Computed values

Formula & Symmetry & Functional & Result \\
\hline
Li$_{3}$AgCr$_{2}$O$_{8}$ & P-4, tetragonal & r2SCAN & theoretical density 3.21 g/cm3; formation energy with respect to competing phases 46 meV/atom; cohesive energy E$_{c}$ 4.52 eV/atom \\
CsNb2HO5 & I41md & HSE06 & calculated bandgap energy 4.07 eV \\
K$_{4}$SeS & P4/mmm, tetragonal & r2SCAN with independent particles and HSE06's gap, at 589 nm & optical birefringence at λ = 589 nm (provided ħω is below the direct bandgap) 0.002; real part of the refractive index at 589 nm (provided the direct gap exceeds the photon energy) 1.85 \\
Ba$_{2}$LaInN & Cmcm, orthorhombic & r2SCAN & V/N 33.7 A^3/atom \\
Cs$_{2}$Bi$_{2}$O$_{5}$ & P4/mmm, tetragonal & r2SCAN & E$_{f}$ -1.25 eV/atom \\
NiIr5 & P-6m2 & r2SCAN+rVV10, from the Fermi surface & average plasma frequency 7.26 eV \\
lithium tetrafluoroborate & I4$_{1}$/amd, tetragonal & HSE06 & calculated lowest direct bandgap 11.57 eV \\
SrCaPt & Pnma, orthorhombic & PBEsol & E$_{f}$ -0.69 eV/atom \\